First-principles data

When HfO2 (phase not stated) is measured, the band gap is 5.6 eV (approximate, gate dielectric). Calculations on gold incorporated on the hafnium sublattice (Au_Hf) in cotunnite hafnium oxide (1 in 8) with HSE (remark: doubtful: the cell isn't fully relaxed) yield a calculated widest gap near the Fermi level of 2.158 eV, a calculated gap between filled and empty levels of 1.697 eV, a net spin moment of the cell of 1 μB and a largest spin moment on one atom of 0.350 μB.
Calculations on CoAgCu₄ [#99] with HISS (remark: doubtful: the run may have ended in a false, metastable or unconverged electronic or spin state) yield a net magnetic moment of 0.39 μB/atom.
Calculations on a neutral vacancy on the palladium sublattice (V_Pd) in Na₂PdO₃ [#12] (36-atom cell, from the pure elements) with HSE (remark: doubtful: it includes the strain energy of another functional's geometry) yield a formation energy of 6.86 eV.
With HSE, we obtain for carbon incorporated on the nitrogen sublattice (C_N) (site 2 of 2) in B₅N₃P₂ [#44] (1 in 21) (remark: doubtful: the cell isn't fully relaxed) a calculated widest gap near the Fermi level of 0.376 eV and a calculated gap between filled and empty levels of 0.000 eV.
With HSE, we obtain for a (11-20)-oriented ZnAlSbTe surface [#160] (6.5 Å film) a calculated band gap of 1.21 eV.
Calculations on silicon incorporated on the phosphorus sublattice (Si_P) in Al₆PAsSb₄ [#1] (1 in 4) with LDA yield a calculated widest gap near the Fermi level of 0.957 eV and a calculated gap between filled and empty levels of 0.000 eV.
With r²SCAN, we obtain for aluminum incorporated on the molybdenum sublattice (Al_Mo) in α-molybdenum diboride [#191] (1 in 8) a density of states within about 0.4 eV of the Fermi level of 0.407 states/eV per atom.
With HSE, we obtain for sulfur incorporated on the selenium sublattice (S_Se) in Mg₃HgSe₄ [#215] (1 in 16) a calculated widest gap near the Fermi level of 2.305 eV and a calculated gap between filled and empty levels of 2.305 eV.
With GGA-PBEsol, we obtain for the (110) surface of PdPt3Ge2 [Pmc21] (9.9 Å film) a surface energy of 1.42 J/m2.
With GGA-PBEsol, we obtain for the (110) surface of Hf4NbC2N3 [I4mm] (6.8 Å film) a surface energy of 1.72 J/m2.
With GGA-PBEsol, we obtain for HgCu₄P₂ [#12] a density of 7.213 g/cm³, a mean distance to the nearest neighbour of 2.337 Å and a mean distance from Hg to its 14 nearest neighbours of 3.618 Å.
Calculations on a neutral vacancy on the gallium sublattice (V_Ga) (site 4 of 5) in Ga₇AlAs₂Sb₆ [#8] (32-atom cell) with HSE yield a calculated widest gap near the Fermi level of 0.427 eV and a calculated gap between filled and empty levels of 0.000 eV.
With HISS, we obtain for FeCoPtNi [#119] a largest spin moment on one atom of 3.478 μB.
Calculations on a neutral vacancy on the ruthenium sublattice (V_Ru) in Sc₃RuPd₂ [#123] (24-atom cell) with r²SCAN yield a mean outward shift of the defect site's first shell of neighbours of 0.008 Å and a largest shift of a host atom of 0.074 Å.
Calculations on a neutral vacancy on the oxygen sublattice (v_O) (next to 1 Nb and 1 W) in VNbW₂O₁₀ [#99] (28-atom cell, from the pure elements) with GGA-PBEsol yield a formation energy of 5.22 eV.
Calculations on Ca3SeTe2 [P-3m1] with GW (G0W0 from r²SCAN) yield a calculated band gap of 3.15 eV.
With r²SCAN, we obtain for neutral nitrogen in an interstitial position (Nᵢ) in La₃Sc₂Ge₃ [#193] (32-atom cell) a largest shift of a host atom of 0.162 Å.
With MS0, we obtain for a neutral vacancy on the rhodium sublattice (V_Rh) (next to 3 Ga and 5 Sc) in Sc₂Rh₃Ga [#164] (36-atom cell, from the pure elements) (remark: doubtful: it includes the strain energy of another functional's geometry) a formation energy of 1.95 eV.
Calculations on CaMg₃C₆ [#6] with GLLB-SC yield a hole mass (harmonic mean over directions) of 1.613 m_e.
Calculations on W substituting for Mo in MoPt2Cu [P4/mmm] (1 in 8) with HSE yield a density of states within about 0.4 eV of the Fermi level of 0.431 states/eV per atom.
Calculations on the (100) surface of D022 VAl3 [I4/mmm] (7.5 Å film) with GGA-PBEsol yield a surface energy of 2.09 J/m2.
Calculations on NaPdTl₂F₆ [#139] with HSE yield a density of states within about 0.2 eV of the Fermi level of 0.481 states/eV per atom.
Calculations on a neutral Pt-on-Ni antisite in CoPtNi2Al4 [I4/mmm] (32-atom cell) with r²SCAN yield a density of states within about 0.4 eV of the Fermi level of 0.332 states/eV per atom, a spin polarisation near the Fermi level of -6.21 %, a net spin moment of the cell of 6.215 μB and a largest spin moment on one atom of 1.363 μB.
With r²SCAN, we obtain for MoCrMnAl [F-43m] (remark: doubtful) a volume of 13.1 Å³/atom.
With r²SCAN+D4, we obtain for RbAgHgSe₂ [#12] a hole mass (harmonic mean over directions) of 0.602 m_e.
With MACE-MPA-0 (machine-learned potential), we obtain for phosphorus incorporated on the oxygen sublattice (P_O) (site 5 of 5) in lutetium pyrosilicate [#11] (1 in 28) a substitution energy of 7.77 eV.
Calculations on arsenic incorporated on the oxygen sublattice (As_O) (next to 1 Fe) in Sr₄FeSbO₈ [#65] (1 in 16) with GGA-PBEsol (remark: not the ground state) yield a substitution energy of 5.01 eV.
Calculations on iodine incorporated on the tellurium sublattice (I_Te) in Sb₃Te₂ [#166] (1 in 26) with r²SCAN-L (remark: doubtful: it includes the strain energy of another functional's geometry) yield a substitution energy of -0.76 eV.
With GGA-PBEsol, we obtain for a neutral indium-on-rhodium antisite (In_Rh) in Y₃Rh₃In₂ [#193] (32-atom cell) a density of states within about 0.4 eV of the Fermi level of 0.650 states/eV per atom.
Calculations on Nb₁₆CuPt [#65] with HSE (remark: doubtful: it includes the strain energy of another functional's geometry) yield a formation energy of -0.06 eV/atom.
Calculations on the (010) surface of NiCu2Sn4 [C2/m] (10.3 Å film) with LDA yield a calculated band gap of 0.00 eV.
Calculations on Zn₄S₂SeTe [#115] with DD-r²SCANH yield a calculated widest gap near the Fermi level of 2.475 eV and a calculated gap between filled and empty levels of 2.475 eV.